Simulation summary

## amorphous HfO2 with 6.7 OH per 100 Å² of surface, reaction O-H* + HfCp(OMe)3 → O-Hf(C5H5)(OMe)2* + MeOH (HfCp(OMe)3 = (cyclopentadienyl)trimethoxohafnium) at a full inhibitor layer of acetic acid (bound by AcOH + OH* → C2H3O2* + H2O; 6.7 per nm²), less one molecule per cell,, A = 1.19 nm² per cell
rev-vdW-DF2//r2SCAN+rVV10 results
remark: not checked against measurements; one patch of a glass that a learned potential made; other bonds change too
reaction energy between isolated reactants and isolated products: 0.22 eV